Calculations on the (11-20) facet of AlZn3 (space group R-3m, rhombohedral) (d_slab = 8.4 Å) with r²SCAN yield a density of states within about 0.2 eV of the Fermi level of 0.291 states/eV per atom. With r2SCAN+SOC, we obtain for the (110) surface of AuZnGe (space group F-43m) (10.7 Å film) a work function of 4.73 eV.